DFT results

With HISS, we obtain for Pt_Si + H near the HfO₂/SiO₂/Si₀.₇₅Ge₀.₂₅(001) interface, Si₀.₇₅Ge₀.₂₅ pseudomorphically strained to Si (Si₀.₇₅Ge₀.₂₅ side, 3.1 Å from interface 1, i.e. the upper (001) face of Si₀.₇₅Ge₀.₂₅ meeting SiO₂) (remark: one site in one model; shallow levels aren't counted) a stable charge with the Fermi level at the VBM of Si0.75Ge0.25 of 1 e and a stable charge with the Fermi level at the CBM of Si0.75Ge0.25 of -1 e.